DFT results

* V2FePtNi4Pd4 in P1: PBEsol D(E) averaged from about 0.4 eV below to about 0.4 eV above E_F 1.129 states/eV per atom, spin polarization P close to the Fermi level 5.08 %, maximum local spin moment 3.214 μ_B
* WNb2Si3C6 in #156, +2.25% shear strain between [11-20] and [0001]: r2SCAN D(E) averaged from about 0.4 eV below to about 0.4 eV above E_F 0.366 states/eV per atom, strain energy 1.134 meV per atom, shear stress 1.344 GPa
* Nb2MnS4Se2 in #156, spins ferromagnetic: HSE06 D(E) averaged from about 0.4 eV below to about 0.4 eV above E_F 0.274 states/eV per atom, spin polarization P close to the Fermi level -22.95 %, maximum local spin moment 3.804 μ_B
* SnGa6Pd8Ge in #146: WC D(E) averaged from about 0.4 eV below to about 0.4 eV above E_F 0.218 states/eV per atom